DFT results

Crystal & Case & Functional & Remark & Result \\
\hline
CuLaP2Se6 monolayer isostructural with monolayer CuInP2S6 & uniform polarization reversal at fixed lattice, starting with the dipole pointing up, s is the path length over all atoms & r2SCAN+rVV10 & not checked against measurements & Δz of the mobile cation above the central plane at s = 0.27 Å 1.01 Å; Δz of the mobile cation above the central plane at s = 0.55 Å 0.78 Å; Δz of the mobile cation above the central plane at s = 0.86 Å 0.54 Å; Δz of the mobile cation above the central plane at s = 1.18 Å 0.32 Å; Δz of the mobile cation above the central plane at s = 1.46 Å 0.15 Å; Δz of the mobile cation above the central plane at s = 1.74 Å 0.00 Å \\
CuGaP2S6 monolayer isostructural with monolayer CuInP2S6 & uniform polarization reversal at fixed lattice, starting with the dipole pointing up, s is the path length over all atoms & r2SCAN+rVV10 & not checked against measurements & Δz of the mobile cation above the central plane at s = 0.27 Å 1.06 Å; Δz of the mobile cation above the central plane at s = 0.54 Å 0.80 Å; Δz of the mobile cation above the central plane at s = 0.81 Å 0.53 Å; Δz of the mobile cation above the central plane at s = 1.05 Å 0.30 Å; Δz of the mobile cation above the central plane at s = 1.35 Å 0.00 Å \\